Q: What does HSE06 hybrid DFT give for a Co interstitial in zinc-blende gallium arsenide (space group F4̄3m) (remark: this charge state isn't settled)?
A: The nearest-neighbour distance d_NN of Co (neighbour: Ga), charge +1 is 2.54 Å.